[ωB97M-V/SMD//B3LYP-D4 with no outer waters] [Co(C6H6O7)(H2O)3]+ in aqueous media, octahedral, singlet, ligand bound by 1 alcohol OH and 2 carboxyl O, protonated at carboxyl O and coordinated alcohol O; ligand, in any protonation state: citrate (remark: a species may have a lower form): IAO partial charge of Co = 1.48 e, IAO group charge of cit = -1.07 e, average net charge per water ligand from IAO population analysis = 0.20 e, most positive H atomic charge (IAO) = 0.452 e